Compound & Space group & System & Functional & Remark & Result \\
\hline
(010) HT-TiPtGe surface & No. 62 & d_slab = 7.7 Å & HSE & - & density of states within about 0.2 eV of the Fermi energy 0.411 states/eV per atom \\
YbCdSn & P-62m & (10-10) surface, 19.4 Å film & HSE & doubtful & density of states within about 0.2 eV of the Fermi energy 0.239 states/eV per atom \\
RuCuO4 & - & (010) film, about 9 Å thick ({100} on the underlying tetragonal axes), with Se for the outermost O & LDA & - & density of states within about 0.2 eV of the Fermi energy 0.550 states/eV per atom \\
(0001) CoAl3 surface & No. 194 & d_slab = 11.2 Å & HSE & - & density of states within about 0.2 eV of the Fermi energy 0.496 states/eV per atom \\
MgHfCuZn & No. 216 & - & r2SCAN+SOC & - & density of states within about 0.2 eV of the Fermi energy 0.373 states/eV per atom; average band velocity magnitude at EF 6.678 10⁵ m/s \\
Zr2Sn & I4/mcm & (101) surface, 4.4 Å film & HISS & - & density of states within about 0.2 eV of the Fermi energy 0.606 states/eV per atom \\
BaCd & - & (110) film, about 9 Å thick & optPBE-vdW & - & density of states within about 0.2 eV of the Fermi energy 0.993 states/eV per atom \\
(010) Y2Sb surface & No. 62 & d_slab = 8.6 Å & GGA-PBEsol & - & density of states within about 0.2 eV of the Fermi energy 1.446 states/eV per atom \\
FeIr2 & No. 12 & - & r2SCAN+rVV10 & not the ground state & density of states within about 0.2 eV of the Fermi energy 0.905 states/eV per atom; spin polarisation of the electronic states near the Fermi level 7.68 %; largest local spin magnetic moment μ_spin 3.173 Bohr magnetons \\
Ti4TaMn & No. 12 & - & r²SCAN & - & density of states within about 0.2 eV of the Fermi energy 0.855 states/eV per atom \\
TiMoAl2 & Imm2 & - & HSE03 & doubtful: the average over energy may be far from the value at the Fermi level itself, and can even change the other way & density of states within about 0.2 eV of the Fermi energy 0.523 states/eV per atom \\
In8Al & - & slab model of the (100) surface, t ≈ 10 Å, outermost In atoms replaced with Ga & optB88-vdW & - & density of states within about 0.2 eV of the Fermi energy 0.447 states/eV per atom \\
(100) U2Co2Al surface & No. 127 & d_slab = 3.5 Å & r²SCAN & doubtful & density of states within about 0.2 eV of the Fermi energy 0.500 states/eV per atom; spin polarisation of the electronic states near the Fermi level 20.28 %; largest local spin magnetic moment μ_spin 2.027 Bohr magnetons \\
In4Bi & No. 12 & - & PBEsol+D3(BJ) & - & density of states within about 0.2 eV of the Fermi energy 0.462 states/eV per atom \\
InSn & No. 141 & - & WC & doubtful & density of states within about 0.2 eV of the Fermi energy 0.481 states/eV per atom \\
CrIr2Pd & No. 166 & - & GGA-PBEsol & - & density of states within about 0.2 eV of the Fermi energy 0.869 states/eV per atom; average band velocity magnitude at EF 4.824 10⁵ m/s \\